First-principles data

- Ba6ZrO8 (Fm-3m), at 300 K: r2SCAN κph 1.8 W/(m K), kL (no isotope scattering) 1.8 W/(m K), phonon thermal conductivity for a grain size of 100 nm 1.5 W/(m K), lattice heat diffusivity 1.0 mm²/s, volumetric heat capacity at constant volume 1.79 MJ/(m³ K), heat-capacity-weighted anharmonic linewidth (% of frequency) 6.3